DFT results

Crystal, Case, Theory, Remark, Result
β-Si₃N₄(0001) terminated with 6.0 Cl/nm² and 6.0 NH/nm², "reaction Cl* + aniline → NHPh* + HCl, surface cell area 1.50 nm², p = 10 Pa", transition-state theory on HSE06-D3(BJ)//r2SCAN+rVV10, not checked against measurements, Arrhenius activation energy for desorption of the gaseous product at 250 °C 0.24 eV; log10 k_des (k_des in s⁻¹) for the gaseous product at 250 °C 12.0
amorphous SiO₂ surface bearing 4.1 OH groups per nm², "reaction C2H5O* + H2O → EtOH + OH* at a full inhibitor layer of ethanol (bound by EtOH + OH* → C2H5O* + H2O; 3.4 per nm²), surface cell area 1.45 nm², p = 10 Pa", transition-state theory on r2SCAN+rVV10, this method missed its lab check on layers' densities and losses; one patch of a glass that a learned potential made; the slab has a lower form, Arrhenius activation energy for desorption of the gaseous product at 250 °C 0.48 eV; log10 A (s⁻¹) for desorption of the gaseous product at 250 °C 16.2; log10 k_des (k_des in s⁻¹) for the gaseous product at 250 °C 11.6